First-principles data

* polar o-phase (Pca21) HfO₂ (111) film with 5 layers of metal ions and vacuum on both sides, polar c direction, ε∥ = -1.5% (biaxial), each 44 Å² cell carrying 1 extra OH⁻ on its positive surface and 1 extra H⁺ on its negative surface: r2SCAN on r2SCAN+rVV10 geometries (remark: not checked against measurements; sensitive to the arrangement of H) vacuum level offset ΔE_vac (positive polar face minus negative polar face) 0.31 eV